[r2SCAN+D3(BJ)] TeAsI (space group P21/m): unit cell dimension a = 6.905 Å, unit cell dimension b = 4.047 Å, lattice parameter c = 7.085 Å, volumetric mass density = 5.527 g/cm3, average distance from each atom to its closest neighbor = 2.825 Å, average bond length from As to its 6 closest atoms = 2.929 Å
[DFT-LDA] SnZrCl6 (tin zirconium chloride) (space group R-3): computed band gap = 1.93 eV
[r2SCAN+D3(BJ)] CsMgTlF4 (cesium magnesium thallium fluoride) (space group I4mm): mh* (harmonic average over directions) = 1.253 mₑ
[vdW-DF3-opt2] VH (vanadium hydride) (space group Cccm): ΔEf = -0.22 eV atom⁻¹
[r2SCAN+SOC] ordered Hf0.25Zr0.75NbN (space group I4mm): electronic DOS in a window of about ±0.4 eV centered on the Fermi energy = 0.462 states/eV per atom
[HSE06+D3(BJ)] PtNiSe4 (platinum nickel selenide) (space group C2/m), same cell size and shape as PtNiS4: computed band gap = 0.00 eV
[DFT (PBEsol)] Ca4SnTe5 (space group I4/mmm): ΔEf = -1.38 eV atom⁻¹
[DFT (PBEsol)] FeMg2 (space group Cmcm): volume per atom = 17.0 A^3/atom
[HSE06 hybrid DFT] V3Ag4 (space group P6/mmm): ΔEf = 0.34 eV atom⁻¹
[PET-OMAD-S (machine-learned potential)] Nb2WAl (space group P4/mmm): largest normal-mode wavenumber at the simulation cell's Brillouin-zone center = 316.4 cm⁻¹
[SCAN] KLuS2 (potassium lutetium sulfide) (space group R-3m) (remark: doubtful: it includes the strain energy of another functional's geometry): ΔEf = -2.15 eV atom⁻¹
[r2SCAN-L] Ba3TiSn2O9 (space group P-3m1): average electron effective mass = 0.42 mₑ